According to r2SCAN, Ti₂Rh₃In₂ (#166) has an unscreened free-electron (Drude) plasma energy of 3.38 eV, a smallest principal Drude plasma energy ħω_p of 3.13 eV, a lowest bulk plasmon energy of 12.00 eV, a solar-weighted absorptance of an optically thick sample of 48 %, a fraction of daylight transmitted by a 10-nm-thick film of 23 % and a spectral extent of optical hyperbolicity of 0.00 eV.

At the r2SCAN level, Pd₆GaAl₅ (#71) shows an unscreened free-electron (Drude) plasma energy of 7.78 eV, a smallest principal Drude plasma energy ħω_p of 7.62 eV, a lowest bulk plasmon energy of 18.15 eV, a LSPR quality factor −ε′/ε″ (λ = 633 nm) of 4.7, a solar-weighted absorptance of an optically thick sample of 25 % and a fraction of daylight transmitted by a 10-nm-thick film of 70 %.

According to r2SCAN, Sc4ZrIr5 (P4/mmm) has an unscreened free-electron (Drude) plasma energy of 5.01 eV, a smallest principal Drude plasma energy ħω_p of 3.63 eV, a lowest bulk plasmon energy of 11.87 eV, a LSPR quality factor −ε′/ε″ (λ = 633 nm) of 0.42, a solar-weighted absorptance of an optically thick sample of 39 % and a fraction of daylight transmitted by a 10-nm-thick film of 34 %.

According to r2SCAN, TiNb₂Sb (#40) has an unscreened free-electron (Drude) plasma energy of 3.07 eV, a lowest bulk plasmon energy of 19.59 eV, a solar-weighted absorptance of an optically thick sample of 41 %, a fraction of daylight transmitted by a 10-nm-thick film of 18 %, a spectral extent of optical hyperbolicity of 0.00 eV and an average interband ε₂ between 800 and 2500 nm of 41.

At the r2SCAN level, Ag6Zn (R-3m) shows an unscreened free-electron (Drude) plasma energy of 8.82 eV, a smallest principal Drude plasma energy ħω_p of 8.53 eV, a LSPR quality factor −ε′/ε″ (λ = 633 nm) of 11, a solar-weighted absorptance of an optically thick sample of 7 %, a fraction of daylight transmitted by a 10-nm-thick film of 54 % and a spectral extent of optical hyperbolicity of 0.00 eV.

At the r2SCAN level, Mg2RhBi (P4/mmm) shows an unscreened free-electron (Drude) plasma energy of 7.24 eV, a smallest principal Drude plasma energy ħω_p of 5.77 eV, a lowest bulk plasmon energy of 12.63 eV, a LSPR quality factor −ε′/ε″ (λ = 633 nm) of 1.1, a solar-weighted absorptance of an optically thick sample of 25 % and a fraction of daylight transmitted by a 10-nm-thick film of 33 %.

According to r2SCAN, CaMg2Au4Zn (R-3m) has an unscreened free-electron (Drude) plasma energy of 5.71 eV, a smallest principal Drude plasma energy ħω_p of 4.73 eV, a LSPR quality factor −ε′/ε″ (λ = 633 nm) of 0.74, a solar-weighted absorptance of an optically thick sample of 26 %, a fraction of daylight transmitted by a 10-nm-thick film of 24 % and a spectral extent of optical hyperbolicity of 0.00 eV.

At the r2SCAN level, CeSi2 (I41/amd) shows an unscreened free-electron (Drude) plasma energy of 4.51 eV, a smallest principal Drude plasma energy ħω_p of 4.37 eV, a lowest bulk plasmon energy of 15.35 eV, a LSPR quality factor −ε′/ε″ (λ = 633 nm) of 0.09, a solar-weighted absorptance of an optically thick sample of 39 % and a fraction of daylight transmitted by a 10-nm-thick film of 25 %.

At the r2SCAN level, Os₄Al₁₃ (#12) shows an unscreened free-electron (Drude) plasma energy of 3.13 eV, a smallest principal Drude plasma energy ħω_p of 1.81 eV, a lowest bulk plasmon energy of 20.09 eV, a solar-weighted absorptance of an optically thick sample of 58 %, a fraction of daylight transmitted by a 10-nm-thick film of 37 % and a spectral extent of optical hyperbolicity of 0.21 eV.

At the r2SCAN level, V₄MnRu (#123) shows an unscreened free-electron (Drude) plasma energy of 3.69 eV, a smallest principal Drude plasma energy ħω_p of 2.39 eV, a lowest bulk plasmon energy of 10.52 eV, a solar-weighted absorptance of an optically thick sample of 38 %, a fraction of daylight transmitted by a 10-nm-thick film of 13 % and a spectral extent of optical hyperbolicity of 0.00 eV.

At the r2SCAN level, Mg₂Pt₄ZnSi₃ (#115) shows an unscreened free-electron (Drude) plasma energy of 4.44 eV, a smallest principal Drude plasma energy ħω_p of 3.89 eV, a lowest bulk plasmon energy of 19.03 eV, a LSPR quality factor −ε′/ε″ (λ = 633 nm) of 0.46, a solar-weighted absorptance of an optically thick sample of 35 % and a fraction of daylight transmitted by a 10-nm-thick film of 27 %.

At the r2SCAN level, Y₂CoRh (#123) shows an unscreened free-electron (Drude) plasma energy of 3.53 eV, a smallest principal Drude plasma energy ħω_p of 3.27 eV, a lowest bulk plasmon energy of 10.54 eV, a solar-weighted absorptance of an optically thick sample of 46 %, a fraction of daylight transmitted by a 10-nm-thick film of 29 % and a spectral extent of optical hyperbolicity of 0.00 eV.

According to r2SCAN, La₃Al₃Sn₂ (#63) has an unscreened free-electron (Drude) plasma energy of 2.31 eV, a smallest principal Drude plasma energy ħω_p of 2.22 eV, a lowest bulk plasmon energy of 12.75 eV, a solar-weighted absorptance of an optically thick sample of 49 %, a fraction of daylight transmitted by a 10-nm-thick film of 26 % and a spectral extent of optical hyperbolicity of 0.00 eV.

At the r2SCAN level, PdTi3Se6 (R-3) shows an unscreened free-electron (Drude) plasma energy of 1.93 eV, a lowest bulk plasmon energy of 19.79 eV, a solar-weighted absorptance of an optically thick sample of 56 %, a fraction of daylight transmitted by a 10-nm-thick film of 40 %, a spectral extent of optical hyperbolicity of 0.00 eV and an average interband ε₂ between 800 and 2500 nm of 21.

According to r2SCAN, Sr₂CaSn₅ (#63) has an unscreened free-electron (Drude) plasma energy of 2.78 eV, a smallest principal Drude plasma energy ħω_p of 2.21 eV, a lowest bulk plasmon energy of 12.23 eV, a solar-weighted absorptance of an optically thick sample of 44 %, a fraction of daylight transmitted by a 10-nm-thick film of 18 % and a spectral extent of optical hyperbolicity of 0.00 eV.

According to r2SCAN, CrMn (Pm-3m) has an unscreened free-electron (Drude) plasma energy of 5.18 eV, a lowest bulk plasmon energy of 15.15 eV, a solar-weighted absorptance of an optically thick sample of 52 %, a fraction of daylight transmitted by a 10-nm-thick film of 38 % and an average interband ε₂ between 800 and 2500 nm of 7.7.

At the r2SCAN level, TaCo₄Au (#216) shows an unscreened free-electron (Drude) plasma energy of 3.10 eV, a lowest bulk plasmon energy of 17.26 eV, a LSPR quality factor −ε′/ε″ (λ = 633 nm) of 0.04, a solar-weighted absorptance of an optically thick sample of 39 %, a fraction of daylight transmitted by a 10-nm-thick film of 19 % and an average interband ε₂ between 800 and 2500 nm of 49.

At the r2SCAN level, Pd₆Ga₂P (#189) shows an unscreened free-electron (Drude) plasma energy of 4.63 eV, a smallest principal Drude plasma energy ħω_p of 4.14 eV, a lowest bulk plasmon energy of 15.77 eV, a solar-weighted absorptance of an optically thick sample of 43 %, a fraction of daylight transmitted by a 10-nm-thick film of 18 % and a spectral extent of optical hyperbolicity of 0.00 eV.

According to r2SCAN+rVV10, LaSb3 (C2/m) has an unscreened free-electron (Drude) plasma energy of 4.11 eV, a smallest principal Drude plasma energy ħω_p of 1.81 eV, a lowest bulk plasmon energy of 14.37 eV, a solar-weighted absorptance of an optically thick sample of 43 %, a fraction of daylight transmitted by a 10-nm-thick film of 19 % and a spectral extent of optical hyperbolicity of 0.00 eV.

At the r2SCAN level, ZrNb₃ (#71) shows an unscreened free-electron (Drude) plasma energy of 6.59 eV, a smallest principal Drude plasma energy ħω_p of 6.19 eV, a lowest bulk plasmon energy of 10.20 eV, a LSPR quality factor −ε′/ε″ (λ = 633 nm) of 0.46, a solar-weighted absorptance of an optically thick sample of 31 % and a fraction of daylight transmitted by a 10-nm-thick film of 27 %.

According to r2SCAN, TaGa₂Al (#119) has an unscreened free-electron (Drude) plasma energy of 2.19 eV, a smallest principal Drude plasma energy ħω_p of 1.94 eV, a solar-weighted absorptance of an optically thick sample of 49 %, a fraction of daylight transmitted by a 10-nm-thick film of 16 % and an average interband ε₂ between 800 and 2500 nm of 11.

According to r2SCAN, Ca₂PtSi₂ (#12) has an unscreened free-electron (Drude) plasma energy of 3.25 eV, a smallest principal Drude plasma energy ħω_p of 1.87 eV, a lowest bulk plasmon energy of 14.28 eV, a LSPR quality factor −ε′/ε″ (λ = 633 nm) of 0.04, a solar-weighted absorptance of an optically thick sample of 48 % and a fraction of daylight transmitted by a 10-nm-thick film of 37 %.

According to r2SCAN, Ag₂Al (#11) has an unscreened free-electron (Drude) plasma energy of 6.76 eV, a smallest principal Drude plasma energy ħω_p of 6.66 eV, a lowest bulk plasmon energy of 9.70 eV, a LSPR quality factor −ε′/ε″ (λ = 633 nm) of 0.66, a solar-weighted absorptance of an optically thick sample of 26 % and a fraction of daylight transmitted by a 10-nm-thick film of 23 %.

According to r2SCAN, Mg5Ga4 (C2/m) has an unscreened free-electron (Drude) plasma energy of 5.81 eV, a smallest principal Drude plasma energy ħω_p of 4.71 eV, a lowest bulk plasmon energy of 12.84 eV, a LSPR quality factor −ε′/ε″ (λ = 633 nm) of 0.20, a solar-weighted absorptance of an optically thick sample of 29 % and a fraction of daylight transmitted by a 10-nm-thick film of 12 %.

At the r2SCAN level, BaPdIn₃ (#63) shows an unscreened free-electron (Drude) plasma energy of 3.87 eV, a smallest principal Drude plasma energy ħω_p of 3.43 eV, a lowest bulk plasmon energy of 10.35 eV, a LSPR quality factor −ε′/ε″ (λ = 633 nm) of 0.64, a solar-weighted absorptance of an optically thick sample of 38 % and a fraction of daylight transmitted by a 10-nm-thick film of 38 %.

At the r2SCAN level, Ti₂MoSi (#123) shows an unscreened free-electron (Drude) plasma energy of 3.99 eV, a smallest principal Drude plasma energy ħω_p of 3.64 eV, a lowest bulk plasmon energy of 19.50 eV, a solar-weighted absorptance of an optically thick sample of 42 %, a fraction of daylight transmitted by a 10-nm-thick film of 16 % and a spectral extent of optical hyperbolicity of 0.00 eV.

According to r2SCAN, Ti₂VIr₂CuAl₂ (#115) has an unscreened free-electron (Drude) plasma energy of 2.42 eV, a solar-weighted absorptance of an optically thick sample of 50 %, a fraction of daylight transmitted by a 10-nm-thick film of 20 % and an average interband ε₂ between 800 and 2500 nm of 19.

According to r2SCAN, SmNiAs (#187) has an unscreened free-electron (Drude) plasma energy of 3.53 eV, a smallest principal Drude plasma energy ħω_p of 3.31 eV, a lowest bulk plasmon energy of 15.63 eV, a LSPR quality factor −ε′/ε″ (λ = 633 nm) of 0.13, a solar-weighted absorptance of an optically thick sample of 55 % and a fraction of daylight transmitted by a 10-nm-thick film of 49 %.

At the r2SCAN level, Sc₂MgPd₄Ga (#123) shows an unscreened free-electron (Drude) plasma energy of 5.74 eV, a smallest principal Drude plasma energy ħω_p of 5.63 eV, a lowest bulk plasmon energy of 12.05 eV, a LSPR quality factor −ε′/ε″ (λ = 633 nm) of 0.42, a solar-weighted absorptance of an optically thick sample of 36 % and a fraction of daylight transmitted by a 10-nm-thick film of 49 %.

According to r2SCAN, Ni₄Ge₃Te (#25) has an unscreened free-electron (Drude) plasma energy of 5.27 eV, a smallest principal Drude plasma energy ħω_p of 4.59 eV, a lowest bulk plasmon energy of 18.35 eV, a LSPR quality factor −ε′/ε″ (λ = 633 nm) of 0.40, a solar-weighted absorptance of an optically thick sample of 36 % and a fraction of daylight transmitted by a 10-nm-thick film of 32 %.

According to r2SCAN, FeCo₂ (#63) has an unscreened free-electron (Drude) plasma energy of 7.44 eV, a smallest principal Drude plasma energy ħω_p of 7.16 eV, a lowest bulk plasmon energy of 8.77 eV, a LSPR quality factor −ε′/ε″ (λ = 633 nm) of 0.14, a solar-weighted absorptance of an optically thick sample of 33 % and a fraction of daylight transmitted by a 10-nm-thick film of 26 %.

At the r2SCAN level, Li12Mg3Si4 (I-43d) shows an unscreened free-electron (Drude) plasma energy of 1.43 eV, a lowest bulk plasmon energy of 12.85 eV, a solar-weighted absorptance of an optically thick sample of 52 %, a fraction of daylight transmitted by a 10-nm-thick film of 21 % and an average interband ε₂ between 800 and 2500 nm of 20.